Computed values

RPBE//rev-vdW-DF2 predicts that CH2NHC* → CHNHC* + H* on Ru(10-11) has a reaction barrier measured from the adsorbed reactant of 0.49 eV.